crystal  space group  case  functional  remark  ¹⁷O principal hyperfine coupling constant (smallest in magnitude) [MHz]  intermediate-magnitude principal value of the ¹⁷O hyperfine tensor [MHz]  ¹⁷O HFC principal value Aii (greatest in magnitude) [MHz]  core correction A1c to the ¹⁷O Fermi-contact hyperfine coupling [MHz]
α-Al2O3  R-3c  Si on Al's site next to interstitial H, charge +1, spin 1/2, about C1 symmetry, nucleus: O with 4 Al at 1.87 to 1.97 Å and 1 H at 2.01 Å, 2.01 Å from the atom with the most spin  HSE  this charge is never the stable one  -32.2  -32.3  -62.4  7.46